Simulation summary

- BaSn2S4(101) surface [No. 62], terminated by half a plane of Sn, with 2 S beneath, from the bulk band edges: HSE EA 3.04 eV
- CuCr2Se4 [Fd-3m]: r²SCAN formation energy -0.71 eV per atom
- grossular (Ca3Al2Si3O12), manganese-on-aluminum substitution: r²SCAN with HSE06 band edges transition level ε(0/+) measured from the VBM 2.82 eV, donor ionization energy (0/+) 4.25 eV, acceptor ionization energy (-/0) 3.99 eV, transition level ε(-/0) measured down from the CBM 3.08 eV
- FePt2Zn [P4/mmm], (001) surface, ending in half a plane of Zn over Pt: r²SCAN Δz of surface Zn (positive away from the slab center) -0.24 Å
- Ti2Co3Ga [P-3m1], (10-10) surface, ending in TiCo2Ga over Ti2Co2: r²SCAN surface energy 2.65 J/m²
- AlB2-type manganese diboride [No. 191], dilute Cu solute: r²SCAN (remark: it replaces Mn) ΔH_soln (at solute saturation) 1.68 eV, ΔV on adding the solute 2.1 Å³ per solute atom, impurity magnetic moment 0.2 μ_B
- AgZnPS4 [Pna21], (100) surface, ending in 2 S over Zn, from the bulk band edges: HSE EA 3.30 eV
- CdGa4As4S [No. 160], oxygen-on-arsenic substitution, site 3a at 0 0 0.05, in the growth that favours it most: r²SCAN with HSE06 band edges (remark: further charges may be stable) formation energy with the Fermi level at midgap 2.21 eV
- indium gallium zinc oxide (ZnInGaO4) [No. 160], tin-on-zinc substitution, in the growth that favours it most: r²SCAN with HSE06 band edges (remark: further charges may be stable) formation energy at the VBM for charge state +2 -4.69 eV, formation energy at the VBM for charge state +1 -1.79 eV
- Ba3Ga3N5(001) surface [No. 15], terminated by half a plane of Ba, with N beneath, from the bulk band edges: HSE EA -0.05 eV
- CsPrS2 [No. 166], cesium self-interstitial: r²SCAN+rVV10 with HSE06 band edges (remark: 4f levels left out) transition level ε(0/+) measured from the VBM 2.96 eV, donor ionization energy (0/+) 0.04 eV
- Ti2ZnB2(110) surface [No. 65], terminated by half a plane of Zn, with B beneath: r²SCAN work function Φ 4.52 eV
- Ti2O(PO4)2(100) surface [No. 2], O-terminated, with O beneath: r²SCAN E − E_VBM of occupied surface states 1.09 eV, energy of the lowest unoccupied surface state below the CBM 0.11 eV, average surface stress (fxx + fyy)/2 (positive in tension) 0.4 N/m
- InGa2As3 [No. 9], magnesium-on-gallium substitution, site 4a at 0.5 0.25 -0.0: HSE acceptor ionization energy (-/0) 0.02 eV, transition level ε(-/0) measured down from the CBM 0.99 eV
- NbSeCl3 [No. 13], fluorine-on-chlorine substitution, site 4g at 0.16 0.18 0.54, in the growth that favours it most: r²SCAN+rVV10 with HSE06 band edges formation energy at the VBM for charge state 0 0.40 eV
- BaYCuSe3 [No. 63], nitrogen-on-selenium substitution, site 4c at 0 0.93 0.25, in the growth that favours it most: r²SCAN+rVV10 with HSE06 band edges (remark: further charges may be stable) formation energy with the Fermi level at midgap 2.38 eV